First-principles data

Q: What does r²SCAN+rVV10 give for the reaction [C5H14NSi]* + Ru(EtCp)2 → EtCp* + [C5H14NSi]Ru(EtCp)* (Ru(EtCp)2 = bis(ethylcyclopentadienyl)ruthenium) at a full inhibitor layer of (dimethylamino)trimethylsilane (bound by SiMe3(NMe2) → SiC5H14N* + ½ H2; 1.9 per nm²) on clean Ru(0001) (1.57 nm² periodic slab model) (remark: not checked against measurements; from a constrained structure, not a true saddle)?
A: The energy of the transition state with respect to the separated reactants is 4.40 eV and the barrier height measured from the adsorbed state is 5.04 eV.

Q: What does r²SCAN+rVV10 give for the reaction O-H* + RuO4 → O-RuO3(OH)* at a full inhibitor layer of butanoic acid (bound by nPrCOOH + OH* → C4H7O2* + H2O; 3.4 per nm²), less one molecule per cell, on amorphous SiO2 with 4.1 OH per nm² (1.45 nm² cell) (remark: not checked against measurements; one patch of a glass that a learned potential made; the slab has a lower form)?
A: The energy of the transition state with respect to the separated reactants is 0.68 eV, the barrier height measured from the adsorbed state is 1.26 eV, the ETS(inhibited) − ETS(uninhibited), each at its best site is 0.05 eV and the reaction energy from the separated reactants to the adsorbed products is 0.63 eV.

Task: estimate the rev-vdW-DF2//r²SCAN+rVV10 result for the reaction [C5H7O2]* + MoCp2H2 → H* + [C5H7O2]MoH(C5H5)2 (MoCp2H2 = bis(cyclopentadienyl)dihydridomolybdenum) at a full inhibitor layer of acetylacetone (enol) (bound by Hacac + NH2* → C5H7O2* + NH3; 3.4 per nm²), less one molecule per cell, on amorphous Si3N4, surface groups: 4.3 NH2/nm² + 4.3 NH/nm² (1.16 nm² periodic slab model) (remark: not checked against measurements; a higher saddle may lie on the way; a spectator ligand has slipped on or left its metal; an unconfirmed saddle; its edge-sharing tetrahedra may be unusually reactive; one patch of a glass that a learned potential made; the slab has a lower form).
Answer: energy of the transition state with respect to the separated reactants 3.95 eV and barrier height measured from the adsorbed state 4.62 eV

Task: estimate the optB88-vdW//r²SCAN+rVV10 result for the reaction O-H* + Mo(PhEt)2 → O-Mo(PhEt)(PhEt·H)* (Mo(PhEt)2 = bis(ethylbenzene)molybdenum) at a full inhibitor layer of aniline (bound by aniline + OH* → C6H6N* + H2O; 4.5 per nm²), less one molecule per cell, on amorphous Al2O3 with 7.2 OH/nm² (1.11 nm² periodic slab model) (remark: not checked against measurements; from a constrained structure, not a true saddle; one patch of a glass that a learned potential made; the slab has a lower form).
Answer: energy of the transition state with respect to the separated reactants 5.86 eV, barrier height measured from the adsorbed state 7.03 eV and ETS(inhibited) − ETS(uninhibited), each at its best site 5.83 eV

Q: What does rev-vdW-DF2//r²SCAN+rVV10 give for the reaction [C4H9O3P]H* + MoO2Cl2 → [C4H9O3P]MoOCl2(OH)* at a full inhibitor layer of butylphosphonic acid (bound by BuPO3H2 → PC4H10O3* + ½ H2; 5.4 per nm²), less one molecule per cell, on clean W(110) (1.48 nm² periodic slab model) (remark: not checked against measurements; its electronic state is in doubt; the reference layer relaxed to a lower form; the top may be a constrained point on the way into the layer)?
A: The energy of the transition state with respect to the separated reactants is -0.65 eV.